First-principles data

r2SCAN + spin-orbit coupling gives electrons in AgBiO3 (R-3) (remark: The undoped crystal's own electrons and holes change the coefficient by 10 μV/K or more up to 10²⁰ per cm³ at 300 K, up to 10²⁰ at 600 K and up to 10²⁰ at 900 K, and the second set's often at heavier doping and lower temperature too. Those values hang on the overlap, and on giving electrons and holes the same relaxation time. r2SCAN can close a real gap. HSE06 gives these bands no gap) a (PF/τ)_max (300 K) of 2.5 ×10¹⁰ W/(m K² s), a (PF/τ)_max (600 K) of 5.6 ×10¹⁰ W/(m K² s) and a (PF/τ)_max (900 K) of 8.9 ×10¹⁰ W/(m K² s). HSE06 + spin-orbit coupling gives n-type carriers in BaCdPF (P4/nmm, #129) a (PF/τ)_max (600 K, abs(S) ≥ 100 μV/K) of 9.0 ×10¹⁰ W/(m K² s) and a (PF/τ)_max (900 K, abs(S) ≥ 100 μV/K) of 16 ×10¹⁰ W/(m K² s). HSE06 + spin-orbit coupling gives p-type transport in ordered Hg₀.₅Cd₀.₅Te (P4̄m2, #115) a (PF/τ)_max (300 K) of 5.1 ×10¹⁰ W/(m K² s), a (PF/τ)_max (600 K) of 14 ×10¹⁰ W/(m K² s) and a (PF/τ)_max (900 K) of 28 ×10¹⁰ W/(m K² s). HSE06 + spin-orbit coupling gives p-type transport in SnBS₃ (P2₁/c, #14) a (PF/τ)_max (300 K) of 16 ×10¹⁰ W/(m K² s), a (PF/τ)_max (600 K) of 23 ×10¹⁰ W/(m K² s) and a (PF/τ)_max (900 K) of 28 ×10¹⁰ W/(m K² s).